First-principles data

## diamond cubic silicon in Fd-3m, pair made of chromium at an interstitial site and a substitutional zinc impurity, in its lowest form at each charge
DD-r2SCAN results
lowest principal value of the elastic dipole (positive if it expands the crystal) (charge 0): 1.7 eV
middle principal value of the elastic dipole (positive if it expands the crystal) (charge 0): 5.4 eV
highest principal value of the elastic dipole (positive if it expands the crystal) (charge 0): 8.6 eV

## saddle point for the gas-phase SiCl(NH2)3 + NH3 → Si(NH2)4 + HCl protonolysis reaction, singlet path, step 2 of 2
ωB97X-D3(BJ) results
Si-Cl distance (bond that the reaction breaks): 3.58 Å
Si-Cl Mayer bond order (bond that the reaction breaks): 0.07
H-N distance (bond that the reaction breaks): 1.41 Å
H-N Mayer bond order (bond that the reaction breaks): 0.31
Si-N distance (bond that the reaction forms): 1.78 Å
Si-N Mayer bond order (bond that the reaction forms): 0.96